First-principles data

HSE06-D3(BJ)//r²SCAN+rVV10 with a ωB97M-V cluster correction run on α-cristobalite SiO2(101) with 4.9 F per nm², etch step (*O)3SiF + CF3(g) → (*O)2SiF(CF3) + *O• (CF3• breaking the Si-O back bond, from the Si side), 1.63 nm² cell (remark: not checked against measurements) finished: reactant adsorption energy (negative if bound) = -0.15 eV, ΔE (separated reactants → product) = 2.23 eV